We ran PET-OMAD-S (machine-learned potential) on the tetragonal NiCu2Al (100) surface in I4/mmm (thickness t = 5.3 Å) and found that its surface energy is 2.05 J/m².
When the hexagonal Mg2PtSn (0001) surface in P63/mmc (thickness t = 12.6 Å) is calculated with LDA (remark: doubtful: it includes the strain energy of another functional's geometry), the surface energy is 1.03 J/m².
We ran PET-OMat-S (machine-learned potential) on the (100) surface of MnFe2Ni3 in P4/nmm (5.2 Å film) and found that its surface energy is 2.31 J/m².
We ran optB86b-vdW on the rhombohedral lanthana (0001) surface in R-3c (thickness t = 10.3 Å) (remark: doubtful: it includes the strain energy of another functional's geometry) and found that its surface energy is 1.20 J/m².
We ran r²SCAN+D4 on the rhombohedral RbLaS2 (11-20) surface in R-3m (thickness t = 4.3 Å) (remark: doubtful: it includes the strain energy of another functional's geometry) and found that its surface energy is 0.59 J/m².
When the tetragonal MnPt2Al (110) surface in P4/mmm (thickness t = 16.1 Å) is calculated with PBEsol (remark: not the ground state), the surface energy is 1.84 J/m².
We ran optB88-vdW on the cubic IrRhZnAl (110) surface in F-43m (thickness t = 4.2 Å) and found that its surface energy is 2.11 J/m².
We ran MACE-MPA-0 (machine-learned potential) on the monoclinic wolframite-type copper tungstate (010) surface (thickness t = 16.6 Å) (remark: not the ground state) and found that its surface energy is 0.85 J/m².
We ran r2SCAN on the tetragonal Ca4ZrPd5 (110) surface in P4/mmm (thickness t = 9.7 Å) and found that its surface energy is 0.87 J/m².
When the orthorhombic ScNiP (100) surface in Pnma (thickness t = 12.5 Å) is calculated with OFR2 (remark: doubtful: it includes the strain energy of another functional's geometry), the surface energy is 2.21 J/m².
When the monoclinic YNiAu (001) surface in P21/c (thickness t = 3.4 Å) is calculated with LDA (remark: doubtful: it includes the strain energy of another functional's geometry), the surface energy is 2.00 J/m².
When the (111) surface of TbTl3 in Pm-3m (5.4 Å film) is calculated with LDA (remark: not the ground state; doubtful: it includes the strain energy of another functional's geometry), the surface energy is 0.77 J/m².
When the (0001) surface of Ni3Ge2 in R-3m (12.2 Å film) is calculated with HSE06 (remark: doubtful: it includes the strain energy of another functional's geometry), the surface energy is 1.46 J/m².
We ran BEEF-vdW on the hexagonal YbPdPb (10-10) surface in P-62m (thickness t = 13.5 Å) (remark: doubtful: it includes the strain energy of another functional's geometry) and found that its surface energy is 0.80 J/m².
We ran SevenNet-0 (machine-learned potential) on the (110) surface of Sc3CoZn2 in P4/mmm (9.0 Å film) and found that its surface energy is 1.16 J/m².
We ran MS-PBEl on the orthorhombic Sc3As2S (010) surface in Immm (thickness t = 8.0 Å) (remark: doubtful: it includes the strain energy of another functional's geometry) and found that its surface energy is 0.59 J/m².